{"formula": "BaSrSi", "sg": "Pnma", "xc": "DFT (PBEsol)", "compression modulus [GPa]": 30}
{"formula": "Ti4Ru2NiPtBi4", "sg": "I-4", "xc": "MACE-MPA-0 (machine-learned potential)", "compression modulus [GPa]": 119}